Computed values

- bare (100) face of TiN, full inhibitor layer of (dimethylamino)dimethyl(octyl)silane (bound by SiMe2(nOct)(NMe2) → SiC12H28N* + ½ H2), 1.78 nm² cell, 1.1 molecules per nm²: r2SCAN+rVV10 (remark: this layer may not form) mean length of the C-Ti bonds to the surface 2.25 Å, mean length of the N-Ti bonds to the surface 2.41 Å, mean Bader charge of a molecule's largest adsorbed fragment -0.64 e, change in the cell's dipole moment from the uninhibited surface (positive if its positive end points outward) 0.29 e Å